DFT results

1. SbI2Cl [Imm2, #44]: r2SCAN+rVV10 energy separation ΔE to the next valence band 0.53 eV
2. AgSrF6 [R-3m, #166]: r²SCAN main component Vzz of the EFG tensor at Ag -0.26 ×10²¹ V/m², Ag quadrupolar asymmetry parameter ηQ 0.00, main component Vzz of the EFG tensor at Sr -0.30 ×10²¹ V/m², Sr quadrupolar asymmetry parameter ηQ 0.00, unsigned quadrupole coupling constant (QCC) of Sr 2.18 MHz, highest nuclear quadrupole resonance frequency of strontium 0.364 MHz